{"formula": "ordered BaTa2.5Nb1.5O6", "sg": "Fmmm, orthorhombic", "xc": "r2SCAN+rVV10", "electronic density of states near the Fermi level (within about 0.4 eV) [states/eV per atom]": 0.195}
{"formula": "Ni2Te3V", "sg": "P21/m, monoclinic", "case": "free-standing 2D crystal, 2 layers thick", "xc": "HSE06+D3(BJ)", "E_vac − EF [eV]": 4.85}
{"formula": "Sc3ZnO", "sg": "P63/m", "case": "F substituting for O, 1 in 6", "xc": "r2SCAN meta-GGA", "cell length a [angstrom]": 6.182, "length of lattice vector c [angstrom]": 5.078, "average distance from the impurity site to the 6 nearest atoms [angstrom]": 2.315, "ΔV/V (per-atom volumes) [%]": 0.489}
{"formula": "Co3Ag", "sg": "P-6m2", "case": "(11-20) surface, 6.4 Å film", "xc": "DFT (PBEsol)", "average nearest-neighbor distance [angstrom]": 2.398, "height difference between the highest and lowest nuclei in the film [angstrom]": 5.827, "shortest interatomic distance [angstrom]": 2.287}
{"formula": "As5Ga5InP", "sg": "Pm, monoclinic", "case": "Cd_Ga center (site 4 of 5), sublattice concentration 1/10", "xc": "HSE06 hybrid DFT", "remark": "doubtful: it includes the strain energy of another functional's geometry", "substitutional energy [eV]": 1.51}
{"formula": "IrPd3In4", "sg": "P4/mmm", "xc": "r2SCAN+SOC", "electronic density of states near the Fermi level (within about 0.4 eV) [states/eV per atom]": 0.312}
{"formula": "Br4I2K2Te", "sg": "C2/m, monoclinic", "xc": "r2SCAN+SOC", "directional harmonic mean hole mass ⟨1/mh*⟩⁻¹ [m0]": 1.709}
{"formula": "AgCsKSb", "sg": "Ama2, orthorhombic", "case": "neutral V_K center, supercell size: 32 atoms", "xc": "HSE06 hybrid DFT", "remark": "doubtful", "net μ_spin per cell [Bohr magnetons]": 1}
{"formula": "Ni2O6SnZr", "sg": "R3, rhombohedral", "xc": "HISS", "remark": "not the ground state", "computed maximum gap around the Fermi energy [eV]": 5.359, "computed HOMO-LUMO gap [eV]": 5.359, "largest single-site spin moment (m_max) [Bohr magnetons]": 1.767}
{"formula": "GaBAs2", "sg": "P3m1", "case": "(11-20) surface, 3.7 Å film", "xc": "HSE06+BSE", "lowest direct exciton binding energy [eV]": 0.864}
{"formula": "AuPt5", "sg": "P4/mmm, tetragonal", "case": "(110) surface, thickness t = 5.9 Å", "xc": "DFT (PBEsol)", "remark": "doubtful", "electronic density of states near the Fermi level (within about 0.2 eV) [states/eV per atom]": 1.601}
{"formula": "MnNi6Sb", "sg": "P-6m2", "xc": "N12", "remark": "not the ground state", "electronic density of states near the Fermi level (within about 0.4 eV) [states/eV per atom]": 1.082, "spin polarization around the Fermi energy [%]": 4.40, "largest single-site spin moment (m_max) [Bohr magnetons]": 3.315}
{"formula": "ordered Si0.5Ge0.5", "sg": "Pmm2, orthorhombic", "case": "P_Si center (site 3 of 5), sublattice concentration 1/16", "xc": "r2SCAN meta-GGA", "substitutional energy [eV]": 0.60}
{"formula": "Fe2Si", "sg": "P4/mmm", "case": "Mn substituting for Fe (next to 12 Fe and 2 Si), 1 in 16", "xc": "PBEsol+DMFT", "largest lasting magnetic moment of any d shell in the paramagnetic regime [Bohr magnetons]": 2.593, "largest unscreened (instantaneous) d-shell local moment [Bohr magnetons]": 2.996}
{"formula": "Al2S4Sr", "sg": "Cccm, orthorhombic", "case": "neutral O_i center, pure-element reservoirs, 28-atom supercell", "xc": "SOGGA", "remark": "doubtful: it includes the strain energy of another functional's geometry", "formation energy E_f [eV]": -1.21}
{"formula": "HfN2W3", "sg": "P4mm, tetragonal", "case": "F_N center (next to 4 Hf and 2 W), sublattice concentration 1/8", "xc": "mBEEF", "electronic density of states near the Fermi level (within about 0.4 eV) [states/eV per atom]": 0.385}
{"formula": "In2S", "sg": "P21/m, monoclinic", "xc": "DFT (PBEsol)", "V/N [Å3/atom]": 23.9}
{"formula": "CMg2Sc6", "sg": "Fm-3m, cubic", "case": "neutral N_i center, supercell size: 36 atoms", "xc": "AM05", "remark": "doubtful: the average over energy may be far from the value at the Fermi level itself, and can even change the other way", "electronic density of states near the Fermi level (within about 0.4 eV) [states/eV per atom]": 1.102}
{"formula": "CuMn2Se4", "sg": "Fd-3m", "case": "neutral Se-on-Cu antisite, 28-atom cell", "xc": "HSE06 hybrid DFT", "net μ_spin per cell [Bohr magnetons]": 29, "largest single-site spin moment (m_max) [Bohr magnetons]": 4.164}
{"formula": "Ca2GaNi3Si4", "sg": "P-4m2, tetragonal", "case": "Hf_Ca center, sublattice concentration 1/8", "xc": "PET-MAD-S 1.6 (machine-learned potential)", "substitutional energy [eV]": -0.19}
{"formula": "Al3CoLa3Sn2", "sg": "P-62m, hexagonal", "case": "(10-10) surface, thickness t = 19.2 Å", "xc": "HSE12s", "computed bandgap energy [eV]": 0.00}
{"formula": "Mn5Rh", "sg": "P-62m, hexagonal", "case": "(10-10) surface, thickness t = 11.3 Å", "xc": "DFT (PBEsol)", "average nearest-neighbor distance [angstrom]": 2.358, "height difference between the highest and lowest nuclei in the film [angstrom]": 9.765, "shortest interatomic distance [angstrom]": 2.198}
{"formula": "Mg2O7V2", "sg": "C2/m, monoclinic", "case": "neutral Vac_O center (4-fold site), pure-element reservoirs, 33-atom supercell", "xc": "LAK", "remark": "doubtful: it includes the strain energy of another functional's geometry", "formation energy E_f [eV]": 4.31}
{"formula": "Mg2ZnSi", "sg": "Amm2", "case": "(010) surface, 9.7 Å film", "xc": "HISS", "remark": "doubtful", "electronic density of states near the Fermi level (within about 0.2 eV) [states/eV per atom]": 0.272}
{"formula": "AgAuCd4Ga2O8", "sg": "C2, monoclinic", "xc": "DFT (PBEsol)", "V/N [Å3/atom]": 14.9}
{"formula": "ordered Si0.5Sn0.5", "sg": "P1, triclinic", "case": "As_Sn center (next to 2 Si and 2 Sn), sublattice concentration 1/16", "xc": "r2SCAN meta-GGA", "cell length a [angstrom]": 4.246, "b-axis length [angstrom]": 7.277, "length of lattice vector c [angstrom]": 7.352, "average distance from the impurity site to the 4 nearest atoms [angstrom]": 2.544, "ΔV/V (per-atom volumes) [%]": -1.300}
{"formula": "AlCLu", "sg": "P21/m, monoclinic", "xc": "r2SCAN meta-GGA", "bulk modulus B0 [GPa]": 114}
{"formula": "V2In", "sg": "I4/mmm", "xc": "r2SCAN meta-GGA", "electronic density of states near the Fermi level (within about 0.2 eV) [states/eV per atom]": 0.632, "average band velocity magnitude at EF [10⁵ m/s]": 3.819}
{"formula": "ordered InP0.8As0.2", "sg": "I-4, tetragonal", "case": "(100) surface, thickness t = 14.0 Å", "xc": "PET-OMat-S (machine-learned potential)", "surface energy [J m-2]": 0.73}
{"formula": "CrRaS2", "sg": "P4/nmm, tetragonal", "case": "Cl_S center (6-fold site), sublattice concentration 1/16", "xc": "DFT (PBEsol)", "cell length a [angstrom]": 4.608, "length of lattice vector c [angstrom]": 9.100, "average nearest-neighbor distance at the doped site [angstrom]": 2.577, "ΔV/V (per-atom volumes) [%]": 0.487}
{"formula": "La2CoCuC", "sg": "P4/mmm", "xc": "r2SCAN meta-GGA", "cell length a [angstrom]": 5.311, "length of lattice vector c [angstrom]": 3.600}
{"formula": "Fe4CoPdNi2", "sg": "Pm", "case": "neutral Ni vacancy (site 4 of 4), 48-atom cell", "xc": "DFT (PBEsol)", "average outward displacement of the defect's nearest neighbors [angstrom]": -0.050, "largest displacement of a host atom [angstrom]": 0.212}